DFT results

Formula	Symmetry	System	Theory	Result
CoNiAl	Cm	-1% biaxial strain in the (001) plane	LDA	net magnetic moment μ 0.09 μB per atom
cubic CoCuAl	F4̄3m, no. 216	-	EAM (force field)	lowest zone-center optical phonon frequency (negative if imaginary) 204.3 cm^-1